Q: What does r²SCAN give for Nb2Mn3Au (P6_3/mmc)?
A: The formation energy from the elements is 0.13 eV atom⁻¹.

Q: What does RPA@r2SCAN give for AgLiWO4 (I-4) (remark: doubtful: it includes the strain energy of another functional's geometry)?
A: The formation energy from the elements is -1.78 eV atom⁻¹.

Q: What does HSE give for RuCu3Al4 (P4/mmm)?
A: The formation energy from the elements is -0.40 eV atom⁻¹.

Task: estimate the SCAN+rVV10 result for VMoTaO6 (P4_2nm) (remark: not the ground state; doubtful: it includes the strain energy of another functional's geometry).
Answer: formation energy from the elements -2.59 eV atom⁻¹

Task: estimate the r2SCAN+rVV10 result for Co2AlGa2 (P-3m1).
Answer: formation energy from the elements -0.24 eV atom⁻¹

Q: What does GGA-PBEsol give for CaZn5As4 (P-3m1)?
A: The formation energy from the elements is -0.33 eV atom⁻¹.

Task: estimate the HSE result for Ba3CaTe2Se2 (Ima2).
Answer: formation energy from the elements -2.09 eV atom⁻¹

Task: estimate the PET-OMAD-S (machine-learned potential) result for Sc5RhPt4 (P4/mmm).
Answer: formation energy from the elements -1.17 eV atom⁻¹

Q: What does r²SCAN give for NaYIn2I6 (R3)?
A: The formation energy from the elements is -1.29 eV atom⁻¹.

Q: What does HSE06+D3(BJ) give for CI2OS (P21/c)?
A: The formation energy from the elements is -0.37 eV atom⁻¹.

Q: What does HSE give for MnCoFe6Pt2Ni6 (Cm) (remark: doubtful: it includes the strain energy of another functional's geometry)?
A: The formation energy from the elements is -0.16 eV atom⁻¹.

Q: What does GGA-PBEsol give for Ti4Ag3Au5 (I4mm) (I4mm order with 30% unlike pairs)?
A: The formation energy from the elements is -0.16 eV atom⁻¹.